Q: What does hybrid DFT (HSE06) give for C at an interstitial site (C_i) in Si (charge -1, spin 1/2, about Cs symmetry, nucleus: Si with 4 Si at 2.36 to 2.44 Å, 5.72 Å from the atom with the most spin)?
A: The net spin within the atom's Voronoi cell is 0.039 electrons, the s-projected spin magnetization within the atom's PAW sphere is 0.008 electrons and the local p-channel spin population (PAW-sphere projection) is 0.012 electrons.

Q: What does r2SCAN on HSE06 geometries give for the Al–F complex (Al_Hf–F_i) in monoclinic HfO2 (charge -1, spin 1/2, about C1 symmetry, nucleus: O with 3 Hf at 2.06 to 2.13 Å, 2.49 Å from the atom with the most spin) (remark: this charge is never the stable one)?
A: The net spin within the atom's Voronoi cell is 0.041 electrons.

Task: estimate the hybrid DFT (HSE06) result for the F–vacancy complex (F_C–Vac_C) in 4H-SiC (space group P63mc) (4H polytype, charge 0, spin 1/2, on the quasi-cubic site of C and the quasi-cubic site of C, about C1 symmetry, nucleus: Si with 4 C at 1.85 to 1.90 Å, 2.9 Å from the atom with the most spin).
Answer: net spin within the atom's Voronoi cell 0.027 electrons, s-projected spin magnetization within the atom's PAW sphere 0.003 electrons, local p-channel spin population (PAW-sphere projection) 0.004 electrons and d-projected spin magnetization within the atom's PAW sphere 0.006 electrons